Computed values

## Pb2Sn2Se3S (space group I4/mmm), at 0.5 GPa
r²SCAN results
theoretical band gap E_g: 0.00 eV